Calculated properties

[r2SCAN] PtHfGe in Pnma, +0.5% biaxial strain in the (010) plane: first-shell Hf bond distance (max.) = 3.492 Å, perpendicular strain ε_⊥ along the (010) normal = -0.494 %
[r2SCAN] TiHf2O5 in Cmc2_1, at 2 GPa: first-shell Hf bond distance (max.) = 2.224 Å, relative volume variation = -1.254 %